Calculated properties

* BaAl2Se4 (Ama2): DFT-PBEsol volume 29.4 Å³/atom
* Ag2 Ge1 S3 Se1 Zn1 (Cm): DFT-r2SCAN volume 22.2 Å³/atom
* Sr4 Te3 (R-3m), under uniaxial strain of +1% in the [11-20] direction: PET-MAD-S 1.6 (machine-learned potential) lowest optical phonon at the zone centre (negative if imaginary) 36.41 cm⁻¹
* La1 Si1 Zn1 (P-6m2), +2% isotropic strain within the (0001) plane: DFT-r2SCAN density of states within about 0.2 eV of the Fermi level 0.640 states/eV per atom, mean Fermi velocity 3.539 10⁵ m/s, energy relative to the unstrained cell 10.38 meV/atom, mean in-plane stress, positive in tension 3.577 GPa